Calculated properties

PBEsol predicts that MgZn5Se2Te4 (space group P3m1) (under uniaxial strain of +2.25% in the [1-100] direction) has an average volume per atom of 27.1 Å³/atom.